Compound, Case, Theory, Remark, Result
α-cristobalite SiO2(101) with 4.9 single silanols per nm², "band of the O-H stretch of hydrogen-bonded OH bonded to Si (one mode per cell) at the reacting site before the step B-O-H* + Hf(NMe2)4 → B-O-Hf(NMe2)3* + HNMe2 (earlier: BCl3 binds at O-H and loses Cl as HCl, then H2O replaces the grafted group's Cl with OH, releasing HCl (twice)), 1.6 nm² cell", rev-vdW-DF2, such values missed their lab check in r2SCAN+rVV10, band position (harmonic approximation) 3467 cm^-1
OH-terminated amorphous HfO2 (6.7 OH nm⁻²), "band of the bend of OH bonded to Hf (mixed with the Hf-O stretch of OH bonded to Hf; bend of OH bonded to two Hf; one mode per cell) at the reacting site before the step O-H* + SiMe3(NMe2) → O-SiMe3* + HNMe2, A_cell = 1.2 nm²", rev-vdW-DF2, "such values missed their lab check in r2SCAN+rVV10; one small patch, and a learned potential made the glass; less sure, as it couples to atoms that were held", band position (harmonic approximation) 529 cm^-1
wurtzite GaN, "Mn_Ga-N_i complex, charge -1, Cs symmetry, local vibrational mode: the 3rd highest of 3, in a phonon gap", r²SCAN, "its lab check passed, but had no case like this", harmonic wavenumber ν̃ 436 cm^-1; harmonic LVM frequency (defect nitrogen as ¹⁵N instead of ¹⁴N) 431 cm^-1; harmonic frequency with ¹⁵N substituted for ¹⁴N at an N site 1.43 Å from the defect N atom 430 cm^-1
β-Si3N4(0001) with 6.0 F and 6.0 NH per nm², "band of the N-H stretch of weakly hydrogen-bonded NH bonded to two Si (9 modes per cell), A_cell = 1.5 nm²", r2SCAN+rVV10, such values missed their lab check in r2SCAN+rVV10, intensity-weighted harmonic frequency ΣI_iω_i/ΣI_i 3532 cm^-1; harmonic frequency ω of the deuterated analog (D for H) 2581 cm^-1